Computed values

a t-ZrO2 (101) slab in vacuum (P42/nmc, 6 cation layers) (hkl in the 3.6 × 3.6 × 5.2 Å setting, 1×2 supercell, unpassivated, 2 La-substituted Zr sites and 1 O vacancy per 91 Å² cell, dopants in the centre of the film) was studied in r2SCAN+rVV10 (remark: not checked against measurements; the doped film is only metastable), where its mean effective coordination number of La equals 7.75, its mean bond length of La equals 2.423 Å, its mean Bader charge of La equals 2.15 e, its shortest distance from La to La equals 3.65 Å, its shortest distance from La to O vacancy equals 4.26 Å and its mean change in the bond vectors far from the dopants equals 0.11 Å.

Within detailed balance with unit sticking on RPBE//rev-vdW-DF2, Al(EtCp)(CH3)2 adsorbed on Al-terminated NiAl(100) (remark: the same calculation in rev-vdW-DF2 missed its lab check on binding energies; an adsorbate's ring lies on the surface, and has nearly left its metal) is found to have a log10 of the desorption rate constant in s⁻¹ (200 °C) of 9.5, a log10 of the desorption rate constant in s⁻¹ (300 °C) of 11.4 and a log10 of the desorption rate constant in s⁻¹ (400 °C) of 12.8.

Within PBEsol, the band of the symmetric C-H stretch of CH3 bonded to O (2 modes per cell) at the reacting site after the step Si-H* + SiPh(OMe)3 → Si-SiPh(OMe)2* + MeOH on H-saturated Si(100)-2×1 (two H per dimer, one on each Si) (A_cell = 1.2 nm²) (remark: not checked against measurements; the product may have lower forms) is found to have an infrared intensity (per cell, field normal to the surface) of 25 km/mol.

Within RPBE + harmonic transition-state theory on rescaled r2SCAN geometries and vibrations, B interstitial migration in Ti2AlN in P6_3/mmc, No. 194 ([001] direction, where diffusivity is lowest) (remark: not checked against measurements) is found to have a log10 of the diffusivity in m²/s (100 °C) of -66.6, a log10 of the diffusivity in m²/s (400 °C) of -39.3, a log10 of the diffusivity in m²/s (800 °C) of -26.7, an activation energy of diffusion (Arrhenius slope at 400 °C) of 4.52 eV and a log10 of the diffusion prefactor D0 in m²/s (400 °C) of -5.5.

An F atom (bonded to W) of intact adsorbed WF6 on pristine Co(0001) (1.19 nm⁻² coverage) was studied in PBEsol ΔSCF on r2SCAN+rVV10 geometries (remark: its lab check passed, but had no case like this; partly dissociated, with a bond stretched by over 18%), where its core-level F 1s binding energy (from the Fermi level, calibrated to one measured line) equals 683.86 eV.

Within r2SCAN on r2SCAN+rVV10 geometries, hexagonal 2H-MoTe2 (P63/mmc) with Te sites 2.08% occupied by I (5.4×10²⁰ dopants/cm³) (layered bulk crystal, periodic neutral dopants, pristine r2SCAN+rVV10 cell, no SOC) (remark: not checked against measurements) is found to have a band velocity relative to the undoped band's (corrected for the array's band folding, at the Fermi surface) of 0.97, a spectral weight kept by the unfolded band (at the Fermi surface) of 75 %, a share of the band on I (at the Fermi surface) of 2.1 % and a share of the band on the replaced atom before doping (at the Fermi surface) of 0.5 %.

Within ωB97M-V//ωB97X-D3(BJ), the reactant complex of the gas-phase abstraction CuI + SiCl3 → Cu + SiCl3I (2S+1 = 2) (remark: not checked against measurements) is found to have an enthalpy at 298 K relative to the separated reactants of -110.4 kJ/mol.

The etch step *La + *OH + HCl(g) → *La-Cl + H2O(g) (HCl turning OH into H2O) on hydroxylated hexagonal La2O3(0001), with 10.0 OH per nm² (1.20 nm² cell) was studied in RPBE//r2SCAN+rVV10 (remark: not checked against measurements; the surface has many forms, and lower ones may exist; the surface is metastable, as it has a lower form), where its reaction energy (from the separated reactants to the separated products) equals -0.98 eV and its reaction energy (from the separated reactants to the adsorbed products, before desorption) equals -0.94 eV.

the gas-phase ion-pair formation e⁻ + Mo(allyl)2 → Mo(allyl)⁺ + allyl⁻ + e⁻ was studied in CCSD(T)//ωB97X-D3(BJ) (remark: not checked against measurements; a ground state's spin is unsure), where its thermochemical threshold energy at 0 K equals 8.88 eV.

Within PBEsol ΔSCF on r2SCAN+rVV10 geometries, a Si atom (bonded to N and 3 C) of intact adsorbed trimethyl(pyrrolidino)silane on pristine W(110) (0.88 nm⁻² coverage) (remark: its lab check passed, but had no case like this; the hole is probably overscreened in this small cell) is found to have a core-level Si 2p3/2 binding energy (from the Fermi level, calibrated to one measured line) of 101.17 eV.

Within r2SCAN, fcc Ag Σ11 (113)[1-10] symmetric tilt grain boundary containing N solute (most energetically favourable site, 1 impurity atom per 0.70 nm²) is found to have a shortest N-Ag distance from the solute of 2.29 Å, a Bader charge of the N solute of -1.03 e and a Voronoi volume of the N solute of 11.4 Å³.

the surface reaction CH3CH2OH(ads) → CH3CHOH(ads) + H(ads) on Ir(111) precovered with 1.9 ethylcyclopentadienyl groups per nm² (lateral cell area: 1.61 nm²) was studied in rev-vdW-DF2 (remark: this method missed its lab check on clean surfaces' barriers; it binds differently on the clean surface; the clean surface's cell may differ in width), where its energy of the transition state less that on the clean surface, both relative to the gas equals 0.12 eV.

An O atom (bonded to 1 In, 1 Ga and 2 Zn at 1.87 to 2.17 Å) in non-crystalline In–Ga–Zn oxide with [In]:[Ga]:[Zn] = 1:1:2 (defect-free, melt-quenched sample 8) was studied in HSE06 on r2SCAN geometries (remark: such values missed their lab check; a learned potential made the glass), where its quadrupole coupling C_Q of ¹⁷O equals 2.05 MHz.

The Ag_Zr defect in monoclinic zirconia (charge 0, spin 1/2, about C1 symmetry, nucleus: Ag with 4 O at 1.94 to 2.01 Å, part of the defect, 3.02 Å from the atom with the most spin) was studied in r2SCAN on HSE06 geometries (remark: a lower, rearranged state exists), where its net spin on the atom (in its Voronoi cell) equals 0.006 electrons.

the aqueous cleavage of the Si-Si bond of SiHF-Si on an edge of a ten-atom cage cut from silicon and capped with H, as on a (100) face (a cluster model of silicon) by HF with H3O⁺ (3 further explicit waters, etchant at 1 mol/L, its parts already together, associative path) was studied in ωB97M-V/C-PCM//B3LYP-D4 (remark: this method missed its lab check; B3LYP-D4 and ωB97M-V disagree, so the saddle may be misplaced), where its Gibbs energy barrier at 25 °C (largest rise from the reactants or any minimum reached first) equals 121.9 kJ/mol and its log10 of the Eyring rate per bond in s⁻¹ (25 °C, 1 mol/L of preassociated etchant) equals -8.6.

monolayer PtSSe on monolayer SnS2, S-Pt-Se from the bottom, in AbC AbC stacking (stacking listed bottom to top, anions in uppercase, layers strained to a common in-plane lattice constant) was studied in r2SCAN+rVV10 (remark: not checked against measurements), where its interlayer spacing between the facing atomic planes equals 2.902 Å, its electrostatic potential step (vacuum above minus below) equals 561.6 mV, its interlayer shear mode of rigid layers equals 19.9 cm-1, its interlayer breathing mode of rigid layers equals 28.2 cm-1 and its electron transfer from the lower layer to the upper equals 4.55 ×10¹² cm⁻².

An O atom (bonded to 4 In at 2.15 to 2.42 Å) in amorphous In2O3 (a-In2O3) (defect-free, melt-quenched sample 6) was studied in r2SCAN (remark: such values missed their lab check; a learned potential made the glass), where its quadrupole coupling C_Q of ¹⁷O equals 4.22 MHz and its field-gradient asymmetry η equals 0.09.

The (V_O + Ca_Hf) complex in monoclinic hafnium oxide in P2_1/c, No. 14 (3-coordinate O site, mean O–Hf bond length 2.08 Å, spin-only moments 1 μB (charge -1) and 0 μB (charge -2), charge -2 in a higher-lying local minimum) was studied in HISS + one-dimensional multiphonon theory with HSE06 coupling (remark: such values missed their lab check badly, and real capture can be far faster), where its direct multiphonon capture cross-section at 300 K (electron capture at charge -1) equals 9.6e-18 cm².

The Sn_Si defect in titanium disilicide in Cmcm, No. 63 (most stable of the symmetry-inequivalent sites, chemical-potential limits from the pure elements or the onset of spontaneous vacancies, other compounds neglected) was studied in optB86b-vdW on r2SCAN geometries (remark: not checked against measurements), where its solution energy (Ti-rich, Sn from bulk Sn) equals 0.48 eV and its solution energy (Si-rich, Sn from bulk Sn) equals 1.33 eV.

an O vacancy with added 2 H near the interface of monoclinic HfO2(001) on amorphous SiO2 (5.9 Å into the monoclinic HfO2 from interface 1) was studied in r2SCAN (remark: one site in one model; its depth differs with its charge; the same calculation in HSE06 missed its lab check), where its transition level above valence band of monoclinic HfO2 (+2/0) equals 3.30 eV and its transition level above valence band of monoclinic HfO2 (0/-2) equals 4.50 eV.

Si2H6(ads) → SiH3SiH2(ads) + H(ads) over Cl-precovered (7.2 per nm²) Ru/Si-terminated RuSi(110) of the CsCl type (lateral cell area: 0.97 nm²) was studied in RPBE//rev-vdW-DF2 (remark: the surface itself rearranges; the layer rearranges into a higher form than its reference, and a lower one may exist), where its activation barrier from the adsorbed reactant equals 1.06 eV and its energy of the transition state less that on the clean surface, both relative to the gas equals 1.91 eV.

ZnEt2 adsorbed on chlorinated α-Al2O3(0001), with 5.1 terminal Cl and 5.1 bridging OH per nm² (coverage 0.73 × 10¹⁴ cm⁻², molecular state) was studied in r2SCAN+rVV10, where its shortest nonbonded distance from adsorbate Zn to surface Cl equals 3.30 Å.

TS2 of Si-N bond scission in the Si(NHSiH3)2F-NHSiH3 cluster (silicon nitride model) under aqueous acid hydrolysis by H3O⁺ (3 further explicit waters, etchant at 1 mol/L, associative path; at this point: H transfer) was studied in ωB97M-V/SMD//B3LYP-D4, where its Si-N Wiberg bond order (bond to the leaving group) equals 0.41 and its intrinsic atomic orbital charge on the leaving N equals -0.93 e.

the aqueous oxidation of the Si-Si bond of SiH(OSiH3)(SiH3)-SiH3 (a cluster model of silicon's native oxide) by H2O2 with F⁻ (3 extra waters included explicitly, relative to the preassociated etchant at 1 M, multistep oxidation path) was studied in ωB97M-V/C-PCM//B3LYP-D4 (remark: this method missed its lab check), where its Gibbs energy barrier at 25 °C (largest rise from the reactants or any minimum reached first) equals 72.3 kJ/mol and its log10 of the Eyring rate per bond in s⁻¹ (25 °C, 1 mol/L of preassociated etchant) equals 0.1.